ordered Ba1.5Sr0.5N2Cl in P1 by PET-OMAD-S (machine-learned potential) -> bulk modulus B_0 40 GPa
CaMn2As2 in P-3m1, +3% biaxial strain in the (0001) plane by TM (remark: not the ground state) -> net magnetization 1.15 μ_B/atom
Ir-Ni compound Ir4Ni in R-3m, -1% (0001) biaxial strain by r2SCAN -> volume 13.4 Å3/atom
Sc3As2Se in Immm by MACE-MPA-0 (machine-learned potential) -> G_Hill 57.37 GPa, Hill-averaged Young's modulus 138.2 GPa, ν (Hill average) 0.205, longitudinal sound speed in the polycrystalline material 5.617 km/s, S-wave velocity of the polycrystalline material 3.423 km/s, Debye characteristic temperature from elastic data 410.9 K
V-In compound V3In in Pm-3n, under an applied pressure of 6 GPa by PBEsol -> lowest Γ-point phonon frequency excluding acoustic modes (imaginary reported as negative) 84.26 cm-1
NaBaScWO6 in F-43m by PBEsol -> G_Hill 88.50 GPa, Hill-averaged Young's modulus 224.3 GPa, stiffness matrix element C11 315.4 GPa, stiffness matrix element C12 83.58 GPa, stiffness matrix element C44 73.81 GPa
yttrium vanadium boride (YVB4) in P6/mmm by r2SCAN -> heat of formation -0.71 eV atom⁻¹
barium lanthanum aluminum germanide (BaLaAl2Ge2) in P-3m1 by PET-OMat-S (machine-learned potential) -> G_Hill 40.72 GPa, Hill-averaged Young's modulus 97.75 GPa, stiffness matrix element C11 118.5 GPa, stiffness matrix element C12 29.96 GPa, stiffness matrix element C13 31.04 GPa, stiffness matrix element C33 77.20 GPa
Rb2MgCdF6 in Fm-3m by vdW-DF-C09 -> heat of formation -3.12 eV atom⁻¹
ordered Hf0.5Zr0.5O2 in I-4m2 by r2SCAN -> lowest Γ-point phonon frequency excluding acoustic modes (imaginary reported as negative) 131.1 cm-1, average lattice thermal conductivity at room temperature 15.39 W m-1 K-1, phonon thermal conductivity κ_ph in the plane normal to c at room temperature 18.99 W m-1 K-1, κ_ph ∥ c at room temperature 8.195 W m-1 K-1, Tr(κ_L)/3 at room temperature with zero isotopic mass variance 15.51 W m-1 K-1
Hg2Zn3S5 in R3m by PBEsol -> direction-averaged hole mass m_h (harmonic mean) 0.218 m_0, G_Hill 24.17 GPa, Hill-averaged Young's modulus 64.87 GPa, stiffness matrix element C11 96.59 GPa, stiffness matrix element C12 51.08 GPa
Ge3Si11 in R3m by PBEsol -> volume 20.6 Å3/atom
tantalum zirconium vanadium nitride (Ta3ZrVN5) in P3m1, in the unit cell of Ta3NbVN5 by PBEsol+DMFT -> largest long-lived d-shell local moment in the paramagnetic state 0.057 μ_B, highest instantaneous on-site magnetic moment of the d electrons 1.684 μ_B, quasiparticle mass enhancement factor m*/m_b 1.026
FePdPt2 in P4/mmm by PBEsol (remark: without LO-TO splitting) -> highest phonon wavenumber at q = 0 (without LO–TO splitting) 221 cm-1
strontium calcium oxide (Sr2CaO3) in P-3m1, +1% (0001) biaxial strain by rSCAN -> volume 16.2 Å3/atom
lutetium scandium gold oxide (LuScAu2O6) in P2/m, +4.5% (100) biaxial strain by HSE06 -> computed bandgap energy 1.34 eV
TaC in Cmcm by PET-MAD-S 1.6 (machine-learned potential) -> lowest Γ-point phonon frequency excluding acoustic modes (imaginary reported as negative) 137.1 cm-1
cadmium tin sulfide (CdSn4S5) in I4 by optB88-vdW (remark: doubtful: it includes the strain energy of another functional's geometry) -> heat of formation -0.59 eV atom⁻¹
Mg2Hg3Se3Te2 in R3m by B3PW91 -> computed E_g (direct) 0.337 eV
KRhSe2 in R3m, +3% biaxial strain in the (0001) plane, other dimensions held by PBEsol -> strain-induced change in total energy 18.89 meV/atom, ⟨σ_∥⟩ (tension positive) 4.215 GPa
In4NPAs2 in R3m, +1% uniaxial strain along [1-100] by PBEsol -> electronic DOS in a window of about ±0.2 eV centered on the Fermi energy 0.097 states/eV per atom, strain-induced change in total energy 0.463 meV/atom, uniaxial tensile stress (negative in compression) 0.644 GPa
hafnium gallium silicide (Hf4GaSi) in I422 by HSE06 -> bulk modulus B_0 136 GPa
rubidium niobium sulfide (RbNbS3) in Amm2 by PET-OMAD-S (machine-learned potential) -> heat of formation -1.03 eV atom⁻¹
ordered Hf0.5Ti0.5Cu2In in P4/mmm by r2SCAN -> D_calc 9.537 g cm⁻³, mean NN distance 2.702 Å, unit cell dimension a 4.430 Å, lattice constant c 6.300 Å, average distance from the Hf site to its 8 nearest neighbors 2.750 Å
CdMg4SeTe4 in I4/mmm, at 4 GPa by r2SCAN (remark: doubtful) -> ε(0) 25.4
MgLaZn2Ge2 in P-3m1 by PBEsol -> bulk modulus B_0 74 GPa
Ca-Pt-Pd compound Ca2PtPd in P4/mmm by HSE06 -> computed bandgap energy 0.00 eV
sodium titanium selenide (Na2TiSe3) in Imm2 by mTASK (remark: doubtful) -> direction-averaged hole mass m_h (harmonic mean) 1.366 m_0
Al-Sn-Cu compound AlSn3Cu2 in Fmm2, under uniaxial strain of -1.2% in the [010] direction by PBEsol (remark: without LO-TO splitting) -> highest phonon wavenumber at q = 0 (without LO–TO splitting) 188 cm-1
In3Al2PAs4 in R3m by PBEsol (remark: without LO-TO splitting) -> highest phonon wavenumber at q = 0 (without LO–TO splitting) 362 cm-1
ordered Cs1.5K0.5Pb2O3 in R3 by MACE-MPA-0 (machine-learned potential) -> volume 27.2 Å3/atom
sodium lithium sulfide (NaLiS) in F-43m by PBEsol+D3(BJ) -> bulk modulus B_0 38 GPa